Simulation summary

We ran DFT-r2SCAN on Au at an interstitial site in beta-silicon nitride (P6₃/m) (q = +1) and found that its d_Au–N (3 nearest N) is 2.37 Å and its longitudinal force constant ΦL(Au–N) for the 3 N atoms nearest to Au is 2.1 eV/Å².